Simulation summary

monoclinic Na6ZnGe2 (space group C2/m, no. 12), (010) surface, 5.2 Å film
functional: DFT (r2SCAN)
mean nearest-neighbour (NN) spacing: 2.689 angstrom
vertical distance between the film's topmost and bottommost nuclei: 3.130 angstrom
minimum distance between any two atoms: 2.360 angstrom

monoclinic In2Ga2S3Te (space group Cm, no. 8), two-dimensional structure, 1 layer
functional: DFT (LDA)
remark: doubtful: it includes the strain energy of another functional's geometry
ΔHf: -0.5 eV atom⁻¹